Simulation summary

Within DFT (r2SCAN), ZnCo2La in No. 160 is found to have an interband ε2 (3 eV) of 14 and an interband ε2 (5 eV) of 5.3.

Within DFT (r2SCAN), Ga8Rh3Y3 in No. 71 is found to have an interband ε2 (3 eV) of 16 and an interband ε2 (5 eV) of 9.3.